1. Ca2NiH6 (Fm-3m): r2SCAN largest atomic moment 0.94 μB, magnetisation 0.00 T, size of the spin polarisation at Fermi level 0.0 %, lead of parallel spins over the best other order -170 meV per magnetic atom
2. FeCoP (Pnma): r2SCAN largest atomic moment 2.15 μB, size of the spin polarisation at Fermi level 42 %
3. CaFeAgAs2 (P21/c): r2SCAN largest atomic moment 3.20 μB, magnetisation 0.00 T, lead of parallel spins over the best other order -328 meV per magnetic atom
4. Sc2TcPt (P4/mmm): r2SCAN (remark: the magnetic order is undecided) largest atomic moment 0.32 μB, magnetisation 0.05 T, size of the spin polarisation at Fermi level 25 %, lead of parallel spins over the best other order 3 meV per magnetic atom
5. TaSeS (P-3m1): r²SCAN+rVV10 (remark: the magnetic order is undecided) largest atomic moment 0.34 μB, magnetisation 0.14 T, size of the spin polarisation at Fermi level 42 %, lead of parallel spins over the best other order 0.0 meV per magnetic atom
6. RbAu (P42/mmc): r2SCAN (remark: the magnetic order is undecided) largest atomic moment 0.01 μB, magnetisation 0.01 T, size of the spin polarisation at Fermi level 17 %
7. Li2CoTeO6 (R-3): r²SCAN+U largest atomic moment 1.02 μB, magnetisation 0.00 T, lead of parallel spins over the best other order -6 meV per magnetic atom
8. VAlB4 (Immm): r2SCAN largest atomic moment 0.86 μB, magnetisation 0.00 T, size of the spin polarisation at Fermi level 0.0 %, lead of parallel spins over the best other order -39 meV per magnetic atom
9. Mn2SnAs2 (P-3m1): r²SCAN+rVV10 largest atomic moment 4.00 μB, magnetisation 0.00 T, lead of parallel spins over the best other order -283 meV per magnetic atom
10. Li2NiCoO4 (P2/c): r²SCAN+U largest atomic moment 0.99 μB, magnetisation 0.00 T, lead of parallel spins over the best other order -5 meV per magnetic atom
11. B2 VRu: r²SCAN+rVV10 largest atomic moment 0.90 μB, magnetisation 0.34 T, size of the spin polarisation at Fermi level 69 %, lead of parallel spins over the best other order 41 meV per magnetic atom
12. U3Fe3Sb4 (I-43d): r²SCAN+rVV10 largest atomic moment 2.47 μB, magnetisation 0.00 T, size of the spin polarisation at Fermi level 100 %